First-principles data

amorphous InGaZnO4 of low density (4.75 g/cm³), O atom (bonded to 1 In, 1 Ga and 1 Zn; to 2 In, 1 Ga and 1 Zn without the defect; 3.76 Å from the defect) at an O vacancy (charge 0; the missing O was bonded to 3 In and 1 Ga; nearest metals In at 2.0 Å, Ga at 2.0 Å, In at 2.2 Å, In at 2.5 Å and Zn at 3.5 Å) by LAK on r2SCAN geometries (remark: such values missed their lab check; a learned potential made the glass) -> oxygen-17 quadrupolar coupling C_Q 4.05 MHz